First-principles data

| compound | symmetry | method | formation enthalpy [eV atom⁻¹] |
|---|---|---|---|
| InGa₃P₃As | P3m1, no. 156 | LDA | -0.30 |